First-principles data

When interstitial Ge in cadmium germanium nitride (space group I-42d, No. 122) (Δμ from equilibrium with the host's decomposition products) is calculated with r²SCAN with HSE06 band edges (remark: further charges may be stable), the defect formation energy E^f for a mid-gap Fermi level is 4.17 eV.
We ran DFT (r2SCAN) on the (101) surface of SrPd2P2 (space group I4/mmm) (ending in P over Pd) and found that its scalar surface stress ½ Tr f (positive if tensile) is 0.0 N/m.
We ran hybrid DFT (HSE06) on the vacancy–P complex (Va_Te–P_Te) in sphalerite zinc telluride (remark: P_Te–v_Te can rearrange into a lower defect; v_Te can rearrange into a lower defect) and found that its association energy (positive = bound) for (P_Te-Va_Te)^1+ formed from P_Te^1- + Va_Te^2+ is 0.69 eV.
When K on Ba's site in BaAgSeF (space group P4/nmm) is calculated with hybrid DFT (HSE06), the (1−/0) CTL above the VBM is 0.07 eV and the (1−/0) CTL below the CBM is 2.19 eV.